crystal, symmetry, case, method, remark, result, observed
B1 calcium selenide, -, "(110) surface plane, 10.4 Å thin film", r2SCAN, -, surface energy 0.91 J/m2, -
YSc2N3, "P-3m1, No. 164", "(10-10) surface plane, 8.5 Å thin film", PBEsol, -, mean distance to the nearest neighbour 2.093 Å; distance between the film's outermost nuclei 6.961 Å; shortest distance between two atoms 1.983 Å, -
Sc2S2Se, "I-4m2, No. 119", "(100) surface plane, 3.8 Å thin film", LDA, -, computed band gap 1.43 eV, -
bct carbon, "I4/mmm, No. 139", -, r2SCAN, -, electron effective mass 0.38 m_e, "C (diamond, Fd-3m): electron mass 0.386 m_e (single crystal, conductivity, time-resolved cyclotron resonance)"
Sn2SSe, "Pmn21, No. 31", "(100) surface plane, 4.1 Å thin film", PBE, -, electron affinity 4.03 eV, -
Sc2InGaN4, P21/m, "(010) surface, 7.9 Å film", r2SCAN, doubtful: it includes the strain energy of another functional's geometry, surface energy 2.31 J/m2, -
Ge2Bi2Se5, "P-3m1, No. 164", -, PBE0@PBE, "doubtful: the k-mesh, or the interpolation on it, may be too coarse", computed band gap 1.35 eV, -
Ga2AlBAs4, "P3m1, No. 156", "Ge-on-Al substitution (Ge_Al), substituted fraction x = 1/9", PBE, -, computed gap between filled and empty levels 0.000 eV, -
NaSb3F10, "P63, No. 173", "neutral Cu interstitial (Cu_i), 28-atom supercell", PBE, -, largest shift of a host atom 0.866 Å, -
LaPtGe, "I41md, No. 109", "(110) surface plane, 4.5 Å thin film", PBEsol, -, work function 3.04 eV, -
Ge8S4Te3Se, Cm, -, revPBE, -, electron effective mass 0.33 m_e, -
Li4GeS2O2, "Cmcm, No. 63", -, PBE, doubtful, hole mass (harmonic mean over directions) 1.108 m_e, -